First-principles data

Calculations on ScAgS2 (#164) with BEEF-vdW yield a lowest optical phonon at the zone centre (negative if imaginary) of 29.01 cm⁻¹.
With GGA-PBEsol, we obtain for LaNb2Ru3 (#123) (+0.8% biaxial strain in the (100) plane) a lowest optical phonon at the zone centre (negative if imaginary) of 57.04 cm⁻¹.